formula & space group & method & remark & result \\
\hline
P3121 BaZnO2(01-12) on F-43m GaSb(100) & - & r2SCAN+rVV10 & - & ideal work of separation (W$_{sep}$) 1.30 J/m²; minimum distance across the interface d$_{min}$ 1.90 Å; interface dipole -1.51 eV \\
2D heterostructure Sb$_2$Te$_2$Se/germanium diiodide & - & HSE06 with r2SCAN's spin-orbit shift & - & theoretical E$_g$(GeI$_2$) 2.66 eV; theoretical E$_g$(Sb$_2$Te$_2$Se) 0.762 eV \\
cubic zirconia(111) on top of hexagonal Ba$_4$Ta$_2$O$_9$(0001) & - & r2SCAN+rVV10 & - & ideal work of separation (W$_{sep}$) 0.235 J/m²; minimum distance across the interface d$_{min}$ 3.19 Å; interface dipole -0.00943 eV \\
hexagonal cadmium selenide (10-10) on top of tetragonal HgCdTe$_2$(100) [zincblende (110)] & - & r2SCAN+rVV10 & - & ideal work of separation (W$_{sep}$) 0.261 J/m²; minimum distance across the interface d$_{min}$ 2.80 Å; interface dipole 0.466 eV \\
orthorhombic NdRhO$_3$(001) on top of cubic germanium(110) & - & r2SCAN+rVV10 & - & ideal work of separation (W$_{sep}$) 2.06 J/m²; minimum distance across the interface d$_{min}$ 1.83 Å; interface dipole -0.575 eV \\
hexagonal tungsten disulfide (0001)/tetragonal magnesium fluoride (101) stack & - & r2SCAN+rVV10 with HSE06 band edges & - & valence-band offset (WS$_2$ minus MgF$_2$) 5.18 eV; conduction-band offset (WS$_2$ minus MgF$_2$) -2.95 eV \\
hexagonal rhenium(10-11) on top of trigonal Mg$_4$Ta$_2$O$_9$(0001) & - & r2SCAN+rVV10 & - & minimum distance across the interface d$_{min}$ 2.21 Å; interface dipole 2.68 eV \\
film of orthorhombic Ru$_5$Si$_3$(010) on cubic silicon(110) & - & r2SCAN+rVV10 with HSE06 band edges & this method failed a lab check: a barrier's change between two metals on one substrate & electron Schottky barrier 0.773 eV; hole Schottky barrier 0.343 eV \\
monoclinic strontium metasilicate (10-1) on top of β-Zr$_2$N$_2$S(0001), fit 2 & - & r2SCAN+rVV10 & - & ideal work of separation (W$_{sep}$) 0.813 J/m²; minimum distance across the interface d$_{min}$ 2.09 Å; interface dipole -0.766 eV \\
film of D03 triiron silicide (110) on cubic SiGe(110) & - & r2SCAN+rVV10 with HSE06 band edges & this method failed a lab check: a barrier's change between two metals on one substrate & electron Schottky barrier 0.493 eV; hole Schottky barrier 0.515 eV \\
amorphous SiO2/HfO2 with an oxide layer of 50% B and 50% Pb & - & r²SCAN & a learned potential made the glass & gate threshold voltage shift -0.707 V; added thickness 2.65 Å; energy per cation with respect to the bulk crystalline oxide -0.328 eV \\
Y$_4$TeSe$_3$ & P6$_3$/mmc & r²SCAN & - & B$_0$ 78 GPa \\
orthorhombic dimolybdenum carbide (101) on top of rhombohedral sodium lutetium sulfide (0001) & - & r2SCAN+rVV10 & - & minimum distance across the interface d$_{min}$ 2.39 Å; interface dipole 2.86 eV \\
2D heterostructure antimony triiodide/In2Se3-oct & - & r2SCAN+rVV10 with HSE06 band edges & this method failed a lab check: barrier for holes & valence-band offset (In$_2$Se$_3$-oct minus SbI$_3$) -0.387 eV \\
cubic barium zirconate (110) on top of pyrochlore lanthanum zirconate (110) & - & r2SCAN+rVV10 & - & ideal work of separation (W$_{sep}$) 1.33 J/m²; minimum distance across the interface d$_{min}$ 1.96 Å; interface dipole 0.444 eV \\
rock-salt sodium hydride (100) on top of PbFCl-type barium hydride chloride (001) & - & r2SCAN+rVV10 & - & ideal work of separation (W$_{sep}$) 0.210 J/m²; minimum distance across the interface d$_{min}$ 2.77 Å; interface dipole -0.513 eV \\